Computed values

| Formula | Space group | Theory | Result | measured |
|---|---|---|---|---|
| monoclinic lithium scandium indium oxide Li₃ScIn₂O₆ | C2/m, no. 12 | r2SCAN shifted to the HSE06 gap | index of refraction at 589 nm for light polarized perpendicular to the ab-plane 1.89; refractive index for 589 nm light polarised parallel to the a-axis 1.96; n (E ∥ b, λ = 589 nm) 1.96 | - |
| Tl3SeI | P63/mmc | r2SCAN+rVV10 shifted to the HSE06 gap | ordinary refractive index at 589 nm 3.57; c-axis refractive index at 589 nm 3.25 | - |
| monoclinic calcium chromium ruthenium oxide Ca₂CrRuO₆ | C2/m, no. 12 | r2SCAN+U shifted to the HSE06 gap | n (E ∥ b, λ = 589 nm) 3.25; refractive index n for 589 nm light polarised at 17° to the c axis 3.27; refractive index for 589 nm light polarised at an angle of 19° to the a-axis 3.36 | - |
| orthorhombic TbFe(CN)₆·4H₂O | Cmcm, no. 63 | r2SCAN+rVV10 shifted to the HSE06 gap | refractive index for 589 nm light polarised parallel to the a-axis 1.70; n (E ∥ b, λ = 589 nm) 1.67; c-axis refractive index at 589 nm 1.67 | - |
| monoclinic cesium scandium uranium selenide Cs₂Sc₂USe₆ | C2/m, no. 12 | r2SCAN+rVV10 shifted to the HSE06 gap | index of refraction at 589 nm for light polarized perpendicular to the ab-plane 2.19; refractive index at 589 nm for light polarized at 18° to b 2.42; refractive index for 589 nm light polarised at an angle of 18° to the a-axis 2.43 | - |
| rhombohedral magnesium mercury bromide MgHgBr₄ | R-3m, no. 166 | r2SCAN+rVV10 shifted to the HSE06 gap | ordinary refractive index at 589 nm 2.11; c-axis refractive index at 589 nm 2.09 | - |
| hexagonal rubidium lutetium telluride RbLuTe₂ | P6₃/mmc, no. 194 | r2SCAN+rVV10 shifted to the HSE06 gap | ordinary refractive index at 589 nm 2.78; c-axis refractive index at 589 nm 2.57 | - |
| monoclinic Si₂SeS₃ | Cm, no. 8 | r2SCAN+rVV10 shifted to the HSE06 gap | refractive index for 589 nm light polarised at an angle of 17° to the a-axis 2.07; refractive index n for 589 nm light polarised at 47° to the c axis 2.15; n (E ∥ b, λ = 589 nm) 2.33 | - |
| monoclinic cesium thorium rhenium nitride CsThReN₄ | P2₁/m, no. 11 | r2SCAN shifted to the HSE06 gap | index of refraction at 589 nm for light polarized perpendicular to the ab-plane 2.19; n (E ∥ b, λ = 589 nm) 2.26; refractive index for 589 nm light polarised parallel to the a-axis 2.54 | - |
| triclinic cesium rubidium vanadium fluoride Cs₂RbV₃F₁₂ | P-1, no. 2 | r2SCAN+U shifted to the HSE06 gap | refractive index n for 589 nm light polarised at 11° to the c axis 1.52; refractive index at 589 nm for light polarized at 20° to b 1.52; RI at 589 nm (almost normal to the bc plane) 1.56 | - |
| orthorhombic Li₂IBr·2H₂O | Pmm2, no. 25 | r2SCAN+rVV10 shifted to the HSE06 gap | refractive index for 589 nm light polarised parallel to the a-axis 1.82; n (E ∥ b, λ = 589 nm) 1.76; c-axis refractive index at 589 nm 1.84 | - |
| AuInSe2 | C2 | r2SCAN+rVV10 shifted to the HSE06 gap | refractive index for 589 nm light polarised at an angle of 18° to the a-axis 3.04; n (E ∥ b, λ = 589 nm) 3.13; refractive index n for 589 nm light polarised at 17° to the c axis 3.48 | - |
| trigonal CoS₂O₆F₂ (cobalt(II) fluorosulfate) | P-3, no. 147 | r2SCAN+U+rVV10 shifted to the HSE06 gap | ordinary refractive index at 589 nm 1.60; c-axis refractive index at 589 nm 1.53 | - |
| triclinic Sc₁₁Sb₃O₂₄ | P1, no. 1 | r2SCAN shifted to the HSE06 gap | refractive index n for 589 nm light polarised at 29° to the c axis 2.03; refractive index for 589 nm light polarised at an angle of 31° to the a-axis 2.05; refractive index at 589 nm for light polarized at 45° to b 2.06 | - |
| NaLaBe2H8 | P-3 | r2SCAN shifted to the HSE06 gap | ordinary refractive index at 589 nm 1.94; c-axis refractive index at 589 nm 1.89 | - |
| tetragonal copper zinc gallium telluride CuZn₂GaTe₄ | I-42m, no. 121 | r2SCAN+rVV10 shifted to the HSE06 gap | ordinary refractive index at 589 nm 3.46; c-axis refractive index at 589 nm 3.38 | - |
| monoclinic Y₂GeO₅ (yttrium oxyorthogermanate) | P2₁/c, no. 14 | r2SCAN shifted to the HSE06 gap | refractive index n for 589 nm light polarised at 30° to the c axis 1.84; refractive index for 589 nm light polarised at an angle of 40° to the a-axis 1.88; n (E ∥ b, λ = 589 nm) 1.89 | Y2GeO5 (phase not stated): refractive index = 1.848 |
| tetragonal Cs₂(N₃)Br | P4/mbm, no. 127 | r2SCAN+rVV10 shifted to the HSE06 gap | ordinary refractive index at 589 nm 1.84; c-axis refractive index at 589 nm 1.65 | - |
| monoclinic strontium cadmium titanium oxide SrCdTi₂O₆ | C2/c, no. 15 | r2SCAN shifted to the HSE06 gap | refractive index n for 589 nm light polarised at 29° to the c axis 1.93; n (E ∥ b, λ = 589 nm) 1.96; refractive index for 589 nm light polarised at an angle of 55° to the a-axis 1.99 | - |
| C14H16F2N2O3 | P-1 | r2SCAN+rVV10 shifted to the HSE06 gap | refractive index n for 589 nm light polarised at 37° to the c axis 1.59; refractive index for 589 nm light polarised at an angle of 50° to the a-axis 1.71; refractive index for 589 nm light polarised at an angle of 41° to the a-axis 1.85 | - |
| trigonal Ta₃SeBr₆Cl | P3m1, no. 156 | r2SCAN+rVV10 shifted to the HSE06 gap | ordinary refractive index at 589 nm 2.34; c-axis refractive index at 589 nm 2.73 | - |
| monoclinic RaBiBS₄ | C2/m, no. 12 | r2SCAN+rVV10 shifted to the HSE06 gap | refractive index for 589 nm light polarised at an angle of 35° to the a-axis 2.39; refractive index n for 589 nm light polarised at 24° to the c axis 2.66; n (E ∥ b, λ = 589 nm) 2.96 | - |
| trigonal LaCu(SO₄)₂ | P-3m1, no. 164 | r2SCAN shifted to the HSE06 gap | ordinary refractive index at 589 nm 1.68; c-axis refractive index at 589 nm 1.72 | - |
| orthorhombic La₂(SeO₃)₃ (lanthanum selenite) | Pnma, no. 62 | r2SCAN shifted to the HSE06 gap | refractive index for 589 nm light polarised parallel to the a-axis 1.97; n (E ∥ b, λ = 589 nm) 1.90; c-axis refractive index at 589 nm 1.93 | - |